formula; symmetry; system; method; remark; formation enthalpy [eV]
cubic HgCr2Se4; Fd-3m; neutral chromium vacancy, relative to the pure elements, supercell of 28 atoms; PET-OMat-S (machine-learned potential); -; 2.66
tetragonal La2Cu3Ga4Ge; P-4m2; neutral germanium on the copper site (4-fold site), relative to the pure elements, supercell of 40 atoms; r2SCAN+SOC; doubtful: it includes the strain energy of another functional's geometry; -0.08
orthorhombic Zn8S4Se3Te; Pmm2; neutral sulfur on the selenium site (site 2 of 2), relative to the pure elements, supercell of 32 atoms; LDA; doubtful: it includes the strain energy of another functional's geometry; -0.36
Ti2V5W5; P3m1; neutral W-on-Ti antisite (14-fold site), 36-atom cell, from the pure elements; HSE06; doubtful: it includes the strain energy of another functional's geometry; -0.43
SrPd3CuB; P6/mmm; neutral Cu vacancy, 36-atom cell, from the pure elements; SevenNet-0 (machine-learned potential); -; 0.28
orthorhombic Ta5WMo6; Immm; neutral oxygen in an interstitial position, relative to the pure elements, supercell of 24 atoms; HSE06; doubtful: it includes the strain energy of another functional's geometry; -1.42
orthorhombic Li2SrAsH; Cmcm; neutral strontium vacancy, relative to the pure elements, supercell of 40 atoms; HSE06; doubtful: it includes the strain energy of another functional's geometry; 4.05
monoclinic Y4Al2O9; -; neutral aluminum vacancy (site 2 of 2), relative to the pure elements, supercell of 60 atoms; HSE06; -; 12.62
Sc3PdCu8; P3m1; neutral Pd-on-Sc antisite (next to 12 Cu and 4 Sc), 36-atom cell, from the pure elements; GGA-PBEsol; -; -0.42
tetragonal Sc3Pd12Sn; P4/mmm; neutral palladium vacancy (site 3 of 5), relative to the pure elements, supercell of 32 atoms; PET-OMAD-S (machine-learned potential); -; 1.94
monoclinic Cd6SSeTe4; Cm; neutral cadmium vacancy (site 2 of 6), relative to the pure elements, supercell of 24 atoms; SCAN+rVV10; doubtful: it includes the strain energy of another functional's geometry; 2.63
rhombohedral MgSe2; R-3m; neutral magnesium vacancy, Se-rich limit, 24-atom supercell; r²SCAN; doubtful: the cell's symmetry or starting geometry may have kept it from a lower structure; 1.27
monoclinic ScMnF5; C2/c; neutral copper in an interstitial position, relative to the pure elements, supercell of 28 atoms; LDA; doubtful: it includes the strain energy of another functional's geometry; 2.60
In7AlP8; Fmm2; neutral O interstitial, 32-atom cell, from the pure elements; TM; doubtful: it includes the strain energy of another functional's geometry; -2.26
trigonal Pt5S3Se6Te; P3m1; neutral native sulfur interstitial, relative to the pure elements, supercell of 45 atoms; r2SCAN+D3(BJ); -; 0.76
tetragonal Ba5BiAs2; I4/mcm; neutral bismuth vacancy, relative to the pure elements, supercell of 32 atoms; vdW-DF-cx; doubtful: it includes the strain energy of another functional's geometry; 4.81
monoclinic Sr2MgZnBi4; C2; neutral magnesium vacancy, relative to the pure elements, supercell of 32 atoms; BEEF-vdW; doubtful: it includes the strain energy of another functional's geometry; 0.79
tetragonal La2Ir3AgGa4; P-4m2; neutral gallium vacancy (site 3 of 3), relative to the pure elements, supercell of 30 atoms; r2SCAN+SOC; doubtful: it includes the strain energy of another functional's geometry; 1.66
orthorhombic ZrTiW2Si8; C222; neutral zirconium on the tungsten site, relative to the pure elements, supercell of 24 atoms; r²SCAN; -; -0.70
BaSrHgSn; F-43m; neutral Hg vacancy, 32-atom cell, from the pure elements; GGA-PBEsol; -; 0.81
Cd4Hg4S5Te3; Pm; neutral Hg vacancy (site 2 of 4), 32-atom cell, from the pure elements; optPBE-vdW; doubtful: it includes the strain energy of another functional's geometry; 0.51
β-InSe; P63/mmc; neutral In vacancy, 32-atom cell, Se-rich; MACE-MPA-0 (machine-learned potential); doubtful: it includes the strain energy of another functional's geometry; 0.75
cubic Zr4Bi3; I-43d; neutral zirconium vacancy, Zr-rich limit, 28-atom supercell; PET-OMAD-S (machine-learned potential); -; 0.78
HfZrMoN3; P-6m2; neutral N vacancy (next to 3 Hf and 3 Zr), 48-atom cell, from the pure elements; r²SCAN; -; 3.62